First-principles data

The band of the Hf-O stretch of O bonded to three Hf (mixed with the antisymmetric Hf-O stretch of O bonded to three Hf; the lower in wavenumber of 2 such; one mode per cell) at the reacting site after the step O-H* + O-HfCl3* → (O)2HfCl2* + HCl (earlier: HfCl4 binds at O-H and loses Cl as HCl; one surface proton had also moved) on hydroxylated (001)-oriented monoclinic HfO2 surface with 7.6 × 10¹⁴ bridging OH/cm² (slab model with a cell area of 1.1 nm²) was studied in rev-vdW-DF2 (remark: not checked against measurements; the product may have lower forms; less sure, as it couples to atoms that were held), where its infrared intensity (per cell, field normal to the surface) equals 0.1 km/mol. Within PBEsol on HSE06 geometries, the iron interstitial in ZB GaAs (charge +2, spin 2, about C3v symmetry, nucleus: Fe with 4 As at 2.48 to 2.61 Å and 6 Ga at 2.86 to 3.00 Å, part of the defect and with the most spin) is found to have a net spin on the atom (in its Voronoi cell) of 2.921 electrons.